Calculations on Br⁺ fragment ion production via e⁻ + ScCl2Br → ScCl2 + Br⁺ + 2e⁻ in the gas phase with CCSD(T)//ωB97X-D3(BJ) (remark: not checked against measurements) yield a reaction threshold energy from thermochemistry at 0 K of 16.45 eV.
Calculations on dissociative ionization of gaseous Ir(PF3)4 to Ir(PF3)3⁺ + PF3 + 2e⁻ by electron impact with ωB97M-V//ωB97X-D3(BJ) (remark: not checked against measurements) yield a reaction threshold energy from thermochemistry at 0 K of 9.17 eV.
With B2GP-PLYP-D3(BJ)//ωB97X-D3(BJ), we obtain for the gas-phase ion-pair formation e⁻ + BiOCl → BiCl⁺ + O⁻ + e⁻ (remark: not checked against measurements) a reaction threshold energy from thermochemistry at 0 K of 10.31 eV.
Calculations on the gas-phase dissociative electron attachment e⁻ + (CF3)2CHOH → CF3CH(CF2)OH + F⁻ (parent molecule: hexafluoroisopropanol) with r²SCAN-D4//ωB97X-D3(BJ) (remark: not checked against measurements) yield a reaction threshold energy from thermochemistry at 0 K of 1.89 eV.
With B2GP-PLYP-D3(BJ)//ωB97X-D3(BJ), we obtain for the gas-phase dissociative electron attachment e⁻ + PMe2(OSiMe3) → PMe2 + OSiMe3⁻ (remark: not checked against measurements) a reaction threshold energy from thermochemistry at 0 K of 1.35 eV.
With ωB97M-V//ωB97X-D3(BJ), we obtain for electron-attachment-induced CO loss from gas-phase FeI(CO)2 giving FeI(CO)⁻ (remark: not checked against measurements; spin-contaminated) a reaction threshold energy from thermochemistry at 0 K of -0.72 eV.
Calculations on the Ga(O2CH)⁻ (rearranged structure) + O2CH product channel of electron attachment to Ga(O2CH)2 in the gas phase with r²SCAN-D4//ωB97X-D3(BJ) (remark: not checked against measurements) yield a reaction threshold energy from thermochemistry at 0 K of 2.09 eV.
Calculations on the gas-phase dissociative electron attachment e⁻ + HfCp2(OMe) → HfCp(OMe) + Cp⁻ with PBE0-D3(BJ)//ωB97X-D3(BJ) (remark: not checked against measurements) yield a reaction threshold energy from thermochemistry at 0 K of 2.63 eV.